DFT results

1. PtGe3P2 (No. 1): r²SCAN electrons per atom (filled shells, P 3p) 3.5, band centre from the valence band top (filled shells, P 3p) -4.13 eV
2. BiSn5Y8 (No. 82): r²SCAN mean Bader charge (Y) 1.55 e, mean Bader charge (Sn) -2.11 e, mean Bader charge (Bi) -1.83 e
3. (H3O)Ga(H5O2)F5·2H2O (No. 7): HSE06 computed band gap 7.75 eV
4. Pt2BaO4 (No. 88): r²SCAN (remark: elastically unstable) density 9.50 g/cm³